Calculated properties

r²SCAN + one-dimensional multiphonon theory with HSE06 coupling run on InGaZnO4 (P2/m), N on O's site, with its cations ordered, on the O site with 2 Ga + 2 Zn neighbours at a mean 1.99 Å, net spin 2 μB at charge +3 and 1 μB at charge +2 (remark: one charge is never the lowest (negative U); the spin is unsure; from an extrapolated curve; other routes probably dominate; depends on where the coupling is taken; such values missed their lab check badly, and real capture can be far faster) finished: direct multiphonon electron capture cross-section at 300 K, charge state +3 = 2.4e-15 cm²
HISS + one-dimensional multiphonon theory with HSE06 coupling run on monoclinic HfO2 (P21/c), W on Hf's site, net spin 0 μB at charge +2 and 1 μB at charge +1 (remark: other routes probably dominate; such values missed their lab check badly, and real capture can be far faster) finished: direct multiphonon electron capture cross-section at 300 K, charge state +2 = 1.1e-24 cm²